DFT results

Calculations on Ti on Hf's site next to interstitial O in HfO2 (Pca21) (in its lowest form at each charge) with DFT-HSE06 (remark: it may have changed its form; not checked against measurements) yield a transition level above the valence band top at +2% biaxial strain in the (001) plane (0/-2) of 2.401 eV. With ωB97X-D3(BJ), we obtain for the gas-phase silylation SiHCl3 + SiH4 → SiH3SiCl3 + H2 a Si-H distance (reacting bond in the first reactant) of 1.47 Å, a Si-H Mayer bond order (reacting bond in the first reactant) of 0.94, a Hirshfeld charge on the Si in the first reactant of 0.35 e, a H-Si distance (reacting bond in the second reactant) of 1.48 Å and a H-Si Mayer bond order (reacting bond in the second reactant) of 0.96.